Simulation summary

Crystal; System; Method; Remark; Result
near-interface oxygen vacancy in the Al2O3/In-terminated InAs(001) stack; 1.1 Å into the amorphous Al2O3 from interface 2, the lower cation-terminated (001) face of InAs against Al2O3, at a site bonded to 2 Al + 1 In; HSE; "one site in one model; one charge is only metastable; not converged with the cell's size; a lower structure may be missing; this method missed its lab check"; "+2/+1 CTL relative to the InAs VBM 1.18 eV; thermodynamic transition level (+2/+1), energy below the conduction band edge of InAs -0.94 eV; (+2/+1) charge transition level above the a-Al2O3 VBM 3.06 eV; depth of the (+2/+1) defect level below the conduction band edge of amorphous Al2O3 2.38 eV; +2/0 CTL relative to the InAs VBM 0.82 eV; thermodynamic transition level (+2/0), energy below the conduction band edge of InAs -0.57 eV"
an In vacancy near the interface of HfO2 on In-terminated InAs(001); 0.2 Å into the InAs from interface 2, the lower cation-terminated (001) face of InAs against HfO2, at a site bonded to 2 As + 3 O; r²SCAN; "one site in one model; one charge is only metastable; includes a wider rearrangement of the stack; the defect moves or rebonds away from this site; the same calculation in HSE06 missed its lab check"; -1/-2 CTL relative to the InAs VBM 0.45 eV